Calculated properties

crystal; symmetry; case; functional; remark; work function Φ [eV]
Zr4PtCu; I422; (100) facet, 6.6 Å thick film; HSE06; -; 3.28
Ta3Mo2Rh; P4/mmm; (101) facet, 9.1 Å thick film; PBEsol; -; 3.71
LaNi2Zn5; -; (010) film, about 7 Å thick (on the ordered crystal's own axes); LDA; -; 4.17
TaAu2Cu; -; (110) film, about 8 Å thick, with Pd for the outermost Au; HSE06; -; 4.28
FePt2Ni6; C2/m; (001) facet, 21.6 Å thick film; PBEsol; -; 5.05
MgZrPtPd; F-43m; (110) facet, 6.9 Å thick film; rMS-RPBEl; -; 3.91
Ba2P; Fd-3m; (001) facet, 9.8 Å thick film; PBEsol; -; 2.30
YAu; -; (100) thin film, thickness ~11 Å, Co replacing the outermost Au atoms; r2SCAN; doubtful; 3.10
Sr2Pt2In; C2/c; (100) facet, 9.9 Å thick film; AM05; -; 1.85
HfZr2NbN4; P4/mmm; (110) facet, 4.5 Å thick film; r2SCAN+D3(BJ)-ATM; -; 2.83
PdAg2; I4/mmm; (001) facet, 17.8 Å thick film; WC; doubtful; 4.29
SrZrPt2; P4/mmm; (110) facet, 4.8 Å thick film; HSE06; -; 2.88
LaRhPdSbAs; -; (100) film, about 9 Å thick (on the ordered crystal's own axes); HSE03; -; 4.20
V2WSi6; C222; (001) facet, 12.7 Å thick film; HISS; doubtful; 4.75
Mn5FeCo4; P4/mmm; (110) surface, 4.0 Å film; r2SCAN; -; 3.90
Ta2AlO6; P42/mnm; (001) surface, 8.9 Å film; r2SCAN+SOC; -; 4.27
LaIr2GeP; P4/nmm; (100) facet, 4.1 Å thick film; PBEsol; -; 3.89
Nb2Ti3C5; C2/m; (100) surface, 17.8 Å film; LDA; -; 4.15
ZrTe; -; isolated sheet; r2SCAN+D3(BJ)-ATM; -; 3.72
YNi4Sb2; P4_2/mnm; (100) facet, 3.7 Å thick film; HSE06; -; 4.57
NiSe2; I4_1/amd; (001) facet, 9.7 Å thick film; HSE06; -; 5.18
NiAu4Ag; P4/mmm; (101) facet, 11.1 Å thick film; r2SCAN+rVV10; -; 5.02
Ti2Pt2Pd; P4/mbm; (100) facet, 7.3 Å thick film; r2SCAN; -; 4.42
Ag5Al4; I4/mmm; (100) facet, 8.7 Å thick film; HSE06; doubtful; 4.22
W2IrPt; P4/mmm; (110) surface, 9.6 Å film; HSE06; -; 4.78
AuHgS; C2/m; (001) surface, 12.9 Å film; HSE12; doubtful; 4.70
Au8In2Ge; Immm; (001) surface, 11.8 Å film; PBEsol; -; 4.64
MgSc2Zn; P4mm; (110) surface, 6.6 Å film; HSE06; -; 3.15
MoPtPd; Imm2; (110) facet, 11.2 Å thick film; r2SCAN; -; 5.13
Ag3Cu2Al3; P3m1; (11-20) facet, 7.1 Å thick film; r2SCAN; -; 4.30
Ag5Cu; Amm2; (010) facet, 4.2 Å thick film; HSE12; -; 4.16
IrRh2CoAl4; R-3m; (10-10) facet, 6.0 Å thick film; PBEsol; -; 4.60